Calculated properties

G0W0+BSE gives CdF6MgNa2 (R3) a binding energy E_bind of the lowest momentum-direct exciton of 1.612 eV, a photon energy of the first optically allowed exciton resonance of 6.390 eV and an index of refraction n at a wavelength of 589 nm accounting for electron-hole attraction of 1.415.